Calculated properties

the reaction CH2* → CH* + H* on Si-terminated TaSi2(10-12) precovered with 15.7 Si per nm², 1.53 nm² cell by harmonic transition-state theory on RPBE//rev-vdW-DF2 (remark: the layer has a lower arrangement that the search missed; the barrier may be too high, as the path starts above the reactants' lowest state; the surface itself rearranges; the layer is metastable; only an estimate, as no saddle converged) -> log10 of the forward rate constant in s⁻¹ (200 °C) -5.3, log10 of the forward rate constant in s⁻¹ (300 °C) -2.1, log10 of the forward rate constant in s⁻¹ (400 °C) 0.2
step Ru(1,3-CHD)(CO)* ⟶ Ru(CO)* + 1,3-CHD* on the (0001) surface of Ru, chd: 1,3-cyclohexadiene by harmonic transition-state theory on r2SCAN+rVV10//rev-vdW-DF2 (remark: the same calculation in rev-vdW-DF2 missed its lab check on barriers; an adsorbate's ring lies on the surface, and has nearly left its metal; close to its periodic image, so may depend on the cell's size; DFT didn't follow the whole path) -> log10 of the forward rate constant in s⁻¹ (200 °C) 3.9, log10 of the forward rate constant in s⁻¹ (300 °C) 5.5, log10 of the forward rate constant in s⁻¹ (400 °C) 6.6